Computed values

1. a free-standing (-101) film of 8 cation layers cut from monoclinic (P21/c) Hf0.5Zr0.5O2, Hf and Zr in alternate planes, 2×1 cell, bare: r2SCAN+rVV10 (remark: not checked against measurements) surface stress along the cell's 10.42 Å edge (positive if tensile) -3.56 N/m, surface stress perpendicular to the cell's 10.42 Å edge (positive if tensile) 1.76 N/m, magnitude of the shear surface stress along the cell's 10.42 Å edge 0.02 N/m